Simulation summary

formula  space group  system  method  remark  result
reactant complex of the gas-phase ligand exchange Ru(EtCp)2 + AlH3 → RuH(EtCp) + AlH2(EtCp)  -  total electron spin 0  PW6B95-D3(BJ)//ωB97X-D3(BJ)  not checked against measurements  ΔH(298 K) relative to separated reactants -45.1 kJ mol⁻¹
beta-N₄Si₃  P6₃/m  Si vacancy paired with a N vacancy (V_{Si}–V_{N}), 3-fold Si-coordinated N site, mean distance 1.73 Å, total magnetic moment 1 μB for q = -2 and 0 μB for q = -3  HSE06  one charge is never the lowest (negative U); such energies were too low in their lab check  vertical emission energy for radiative electron capture at charge state -2 2.50 eV; vertical photoionization energy for electron emission from charge state -3 4.07 eV; vertical emission energy for radiative hole capture at charge state -3 1.69 eV; Franck-Condon photoionization energy for hole release from charge -2 3.27 eV
clean AlN(10-10) surface  -  etch step CH3Cl(g) → CH3 (on 1 Al and 1 N) + Cl (on 1 Al) (CH3Cl breaking its C-Cl bond), 0.93 nm² slab model  transition-state theory on r²SCAN+rVV10  not checked against measurements  log10 of the forward rate per vacant site (s⁻¹) from the gas at a reactant partial pressure of 1 Torr and 250 °C -0.3; log10 of the forward rate per vacant site (s⁻¹) from the gas at a reactant partial pressure of 1 Torr and 600 °C 1.0; log10 of the elementary-step rate constant in s⁻¹ from the adsorbed state at T = 25 °C -7.9; log10 of the elementary-step rate constant in s⁻¹ from the adsorbed state at T = 250 °C 0.8; log10 of the elementary-step rate constant in s⁻¹ from the adsorbed state at T = 600 °C 5.5
TaN  P-6m2  WC-type structure, in shear on (10-11) along [-12-10], other stresses relaxed  PBEsol  not checked against measurements  γ_eng at τ_peak 17.5 %
gas-phase dissociation SrCp2⁺ → SrCp + Cp⁺  -  -  ωB97M-V//ωB97X-D3(BJ)  not checked against measurements  D(0 K) 4.73 eV
bare (110) face of tungsten  -  (diisopropylamino)silane adsorbed on a full inhibitor layer of (dimethylamino)trimethylsilane (bound by SiMe3(NMe2) → SiC5H14N* + ½ H2; 2.0 per nm²), slab cell with a surface area of 1.48 nm²  r²SCAN+rVV10  not checked against measurements; the inhibitors move aside, over an unknown barrier  molecular adsorption energy, E(surface + molecule) − E(surface) − E(molecule) -1.32 eV
F on O's site in amorphous In-Ga oxide (In:Ga = 1:5)  -  at an O site originally bonded to Ga at 1.85 Å, Ga at 1.90 Å, Ga at 1.91 Å  DD-PBE0  a learned potential made the glass; not checked against measurements; one site in one model  transition level ε(1+/1-) measured down from the CBM 0.48 eV
gaseous NbCl4(NHMe)  -  name: tetrachloro(methylamido)niobium  binary-encounter-Bethe (BEB) theory on Hartree-Fock orbitals with an ωB97M-V threshold  not checked against measurements; Hartree-Fock's electronic state may differ from DFT's  maximum total electron-impact ionization cross section 20.4 Å²; electron energy at the ionization cross section maximum 74 eV
gaseous MnO⁻  -  quintet, anion of: manganese monoxide  ωB97M-V//ωB97X-D3(BJ)  -  E_elec(S=3) − E_elec(S=2) 0.33 eV
acetylacetonate ligand transfer to the Al/Ir-terminated IrAl(110) surface (AlH(acac)* → AlH* + acac*)  -  acac: acetylacetonate  harmonic transition-state theory on RPBE//rev-vdW-DF2  the saddle has no imaginary mode on a rigid slab; the surface itself rearranges; the barrier may be far too high, as the path may not begin at the reactant's lowest pose  log10(k_rev/s⁻¹) at 300 °C, per site at unit coverages 6.0
gas-phase dissociative electron attachment e⁻ + SiMe3(OMe) → SiMe2(OMe)⁻ + CH3  -  -  ωB97M-V//ωB97X-D3(BJ)  not checked against measurements  Eth (thermochemical, 0 K) 3.03 eV
H/Si(001)-(2×1)  -  loss peak (mostly the Si-H stretch of SiH2 bonded to two Si; the higher in wavenumber of 2 such) in the infrared difference spectrum (after less before, reacting groups only, field normal to the surface, 20 cm-1 line width) of the step H* + H* → H2(g) (with both atoms from the first of two neighbouring top atoms that aren't dimerised (SiH-H and SiH-H); each site atom also has an outer H), A_cell = 2.4 nm²  r²SCAN+rVV10  not checked against measurements; this method's intensities are noisy on Si and Ge, and weak ones by twofold or more; the product may have lower forms  IR intensity loss per cell (equivalent single line of the same peak height) 18 km/mol